- SnFe<sub>3</sub>Ge<sub>2</sub> [No. 191], uniaxial ε_[11-20] = -1.5%, ε<sub>⊥</sub> = 0: DFT-r2SCAN (remark: without LO-TO splitting) highest phonon wavenumber at q = 0 (without LO–TO splitting) 316 cm⁻¹
- manganese aluminum (MnAl) [No. 221], +1% (111) biaxial strain: SCAN+rVV10 magnetic moment 1.67 μ_B/atom
- Hf<sub>2</sub>ZrSe<sub>2</sub>Te<sub>4</sub> [No. 156], [11-20] axis strained uniaxially by +0.8%: r²SCAN+D3(BJ) a-axis lattice constant 3.910 Å, unit-cell parameter c 19.74 Å, calculated density 7.062 g/cc, avg. NN distance r<sub>NN</sub> 2.792 Å, min. Te–1NN distance 2.867 Å, maximum first-shell bond length around tellurium 2.917 Å
- Ta3Pd2 [I4/mmm], on the lattice of V3Pd2: DFT-r2SCAN c-axis resistivity–mean free path product 20.76 10⁻¹⁶ Ω m²
- NaAgGa<sub>2</sub>Te<sub>4</sub> [No. 82]: SOGGA (remark: doubtful: the cell and its end members may not have kept one structure) ΔH<sub>mix</sub> relative to AgGaTe<sub>2</sub> (I-42d) and NaGaTe<sub>2</sub> (I-42d) 30.99 meV atom⁻¹
- FeNi<sub>5</sub> [No. 189]: RPA@PBEsol (remark: doubtful: it includes the strain energy of another functional's geometry) E<sub>form</sub> -0.05 eV atom⁻¹
- In4GaP5 [I-4]: mTASK theoretical E<sub>gap</sub> 2.05 eV; vs experiment: Ga0.2In0.8P (alloy, F-43m): band gap = 1.54 eV (single crystal, 300 K, direct, absorption)
- B<sub>2</sub>In<sub>2</sub>PAs<sub>3</sub> [No. 8]: DFT-r2SCAN calculated density 5.253 g/cc, avg. NN distance r<sub>NN</sub> 2.187 Å, a-axis lattice constant 14.52 Å, cell parameter along the b axis 3.776 Å, unit-cell parameter c 6.545 Å, β (conventional cell) 116.7 degrees
- Na<sub>5</sub>InO<sub>4</sub> [No. 10]: r²SCAN+rVV10 volume per atom 12.7 Å3/atom
- Rb2VI3F [Immm], on the lattice of K2VI3F: DFT-PBEsol magnetic moment 0.43 μ_B/atom
- InAlO3 [P21/m]: DFT-PBEsol (remark: doubtful) directionally averaged hole effective mass (harmonic mean) 1.659 m_e
- CoAuIn<sub>3</sub> [No. 156], 3 GPa: DFT-r2SCAN DOS near E<sub>F</sub> (about ±0.2 eV) 0.308 states/eV per atom, direction-averaged ω<sub>p</sub> 4.298 eV, basal-plane Drude plasma energy ħω_p 4.731 eV, Drude plasma energy ħω_p along the c axis 3.265 eV, orientation-averaged ρλ product 19.04 10⁻¹⁶ Ω m², basal-plane ρλ 15.89 10⁻¹⁶ Ω m²
- L11 CuNi [R-3m]: DFT-PBEsol volume per atom 10.8 Å3/atom
- BeCd<sub>3</sub>S<sub>2</sub>Te<sub>2</sub> [No. 160]: HSEsol volume per atom 26.1 Å3/atom
- AgHg<sub>2</sub>GaS<sub>4</sub> [No. 121], +2% equibiaxial strain in (001), other strain components zero: DFT-r2SCAN (remark: without LO-TO splitting) highest phonon wavenumber at q = 0 (without LO–TO splitting) 314 cm⁻¹
- CaTi<sub>2</sub>O<sub>5</sub> [No. 5]: DFT-r2SCAN electron effective mass 1.16 m_e